DFT results

crystal & symmetry & theory & density ρ [g cm⁻³] & E$_{compound}$ − E$_{competing}$ phases [meV atom⁻¹] & cohesive energy of the solid [eV atom⁻¹] & electronic DOS g(E$_{F}$) [per eV per atom] \\
\hline
orthorhombic Sc$_{6}$Ru$_{2}$Ga & Immm, #71 & r2SCAN meta-GGA & 4.89 & 45 & 4.86 & 0.76 \\